Computed values

According to HSE06, a Si dangling bond (backed by two Si and one Ge, a centre of the Pb family) with added O near the interface of SiO2 on Si0.75Ge0.25(001) coherently strained to Si (0.9 Å into the Si0.75Ge0.25 from interface 1) (remark: one site in one model; the site was built around H, so may be tight; a lower structure may be missing; the passivant also bonds to other atoms; includes a wider rearrangement of the stack; not checked against measurements) has a binding energy with respect to atomic O (positive = exothermic binding), q = +1 → +1 of 7.75 eV and an energy gain upon attaching an isolated oxygen atom with the electron chemical potential at the VBM of Si0.75Ge0.25 of 7.54 eV.

According to r²SCAN, a near-interface V_N plus O for SiO2 on Si3N4 (0.7 Å into the amorphous Si3N4 from interface 1) (remark: one site in one model; the defect moves or rebonds away from this site; not checked against measurements) has a binding energy with respect to atomic O (positive = exothermic binding), q = +1 → +1 of 8.12 eV, a detachment energy of oxygen as a free atom when the Fermi level lies at the valence band edge of amorphous Si3N4 of 8.12 eV and a detachment energy of oxygen as a free atom when the Fermi level lies at midgap of amorphous Si3N4 of 8.12 eV.

According to HISS, a regular Si-Si bond site with oxygen added near the interface between SiO2 and a (001)-oriented Si substrate (model 2) (1.9 Å into the Si from interface 1) (remark: one site in one model; not checked against measurements) has a binding energy with respect to atomic O (positive = exothermic binding), q = 0 → 0 of 7.43 eV, a binding energy referenced to a single O atom in vacuum (p-type limit with E_F at the Si VBM, positive for exothermic binding) of 7.43 eV, a dissociation energy to release a free O atom with the Fermi level at midgap of Si (positive if bound) of 7.43 eV and a dissociation energy to release a free O atom with the Fermi level at the CBM of Si (positive if bound) of 7.43 eV.